Calculated properties

Hf3MnCo2 (P-3m1, no. 164)
functional: PBEsol
density of states within about 0.4 eV of the Fermi energy: 0.705 states/eV per atom
spin polarisation of the electronic states near the Fermi level: 15.28 %
largest local magnetic moment (spin contribution): 0.866 μB

NbMoWPt2Si6 (P1), P1 order with 100% unlike pairs
functional: PBEsol
remark: doubtful: the average over energy may be far from the value at the Fermi level itself, and can even change the other way
density of states within about 0.4 eV of the Fermi energy: 0.473 states/eV per atom

MgMnCoPt (P-42m)
functional: HSE12
density of states within about 0.4 eV of the Fermi energy: 0.302 states/eV per atom
spin polarisation of the electronic states near the Fermi level: -23.17 %
largest local magnetic moment (spin contribution): 4.071 μB

Ir12Co2Ru (I4/m)
functional: MS0
density of states within about 0.4 eV of the Fermi energy: 0.856 states/eV per atom
spin polarisation of the electronic states near the Fermi level: 5.17 %
largest local magnetic moment (spin contribution): 1.938 μB

Ta4WSe10 (R3m, no. 160)
functional: rVV10
density of states within about 0.4 eV of the Fermi energy: 0.562 states/eV per atom

GaP5 (C2/c, no. 15), under 6 GPa
functional: LDA
density of states within about 0.4 eV of the Fermi energy: 0.269 states/eV per atom

CoAu2CuGe2 (C2/m, no. 12), lattice fixed to that of CoAu2CuSn2
functional: SOGGA
density of states within about 0.4 eV of the Fermi energy: 0.715 states/eV per atom
largest local magnetic moment (spin contribution): 1.127 μB

PtNi3 (I4/mmm, no. 139), nonmagnetic calculation
functional: LDA (VWN)
density of states within about 0.4 eV of the Fermi energy: 2.065 states/eV per atom

GaAl2N2As (P3m1), +1.5% biaxial strain in the (10-10) plane
functional: N12
density of states within about 0.4 eV of the Fermi energy: 0.207 states/eV per atom

IrSnTe4 (C2, no. 5)
functional: PBEsol
density of states within about 0.4 eV of the Fermi energy: 0.399 states/eV per atom
E − E(C2/m ordering): 3.856 meV atom⁻¹

Sr3Pd3Ga2Sn (Amm2, no. 38)
functional: optB88-vdW
density of states within about 0.4 eV of the Fermi energy: 0.489 states/eV per atom

YSiGe (P-6m2, no. 187), P-6m2-type order, 100% pairs of dissimilar atoms
functional: AM05
density of states within about 0.4 eV of the Fermi energy: 0.538 states/eV per atom

PdNi5Te6Se2 (R3m, no. 160)
functional: TM
density of states within about 0.4 eV of the Fermi energy: 0.614 states/eV per atom

Fe9Al2Ge (P-3m1, no. 164)
functional: HSE06
density of states within about 0.4 eV of the Fermi energy: 0.447 states/eV per atom
spin polarisation of the electronic states near the Fermi level: -43.29 %
largest local magnetic moment (spin contribution): 2.993 μB

UPt4B (P6/mmm, no. 191), (11-20) in-plane biaxial strain of +0.5%
functional: LDA
density of states within about 0.4 eV of the Fermi energy: 1.514 states/eV per atom
spin polarisation of the electronic states near the Fermi level: 75.40 %
largest local magnetic moment (spin contribution): 1.983 μB
mean in-plane normal stress in the tension-positive convention: 2.339 GPa

Sn3GeC10 (R3m)
functional: PBEsol
density of states within about 0.4 eV of the Fermi energy: 0.109 states/eV per atom